Calculated properties

Calculations on LaAlI6 (P-1) with DFT (r2SCAN) yield a net spin moment of 0.0 μB per atom.
Calculations on IrBa3O6 (P2_1/c) with DFT (r2SCAN) yield a ΔH_f of -2.3 eV per atom.
Calculations on Bi6Sr13O4 (P4mm) with DFT (r2SCAN) yield a theoretical direct band gap of 0.61 eV.
Calculations on a neutral V(Si) center in BeCsSiH5 (C2/m) (Si-rich) with r2SCANh yield an E_f of 0.1 eV.
Calculations on Sn4PbCa3O12 (Pm) with DFT (r2SCAN) yield a cell volume per atom of 13 Å3/atom.
With DFT (r2SCAN), we obtain for Fe2TiHf (Fm-3m) a net spin moment of 0.0 μB per atom.
Calculations on Ga2SiTe (P-4m2) with DFT-PBEsol yield a density ρ of 4.81 g/cm³ and an energy above the lowest-energy combination of other phases of 53 meV atom⁻¹.
With DFT (r2SCAN), we obtain for a (111)-oriented Ir7Ca4As6 surface (Im-3m) (remark: on (111), C next to Ca and Ir, H to Ir) a dissociative chemisorption energy of CH4 with fragments on neighbouring sites at the r²SCAN level of -0.51 eV.
With HSEsol, we obtain for Mg26SnSe27 (Fm-3m) a net spin moment of 0.0 μB per atom.
With r2SCAN+rVV10, we obtain for ReN2H (Pmn2_1) a net spin moment of 0.0 μB per atom.
With HSE06+D3, we obtain for Ba2Ca2Cu2Ga2O6SeS (Pmma) a cell volume per atom of 15 Å3/atom.
Calculations on rhombohedral aluminum carbide (R-3m) with GW (G0W0 from r2SCAN) yield a theoretical E_g of 2.4 eV. Measurements on it find a band gap of 3.0 eV (approximate value).
With PBE0, we obtain for Ga2CuLi4SbS8 (P-42m) a theoretical E_g of 2.6 eV.
With G0W0 from r2SCAN, we obtain for TiSi7C8 (F-43m) a theoretical E_g^G₀W₀ of 2.75 eV.
With DFT (r2SCAN), we obtain for Be3B2O3N2 (R3m) a shear modulus μ of 232 GPa and a Young's modulus of 548 GPa.
With the study of doping limits (r2SCAN+rVV10, against HSE06's band edges), we obtain for MgLi4SiTe4I2 (C222) a p-type doping limit relative to the valence band maximum of 0.59 eV, a CBM energy minus n-type Fermi-level pinning energy of 0.81 eV and a lower of the n-type and p-type doping limits of 0.59 eV.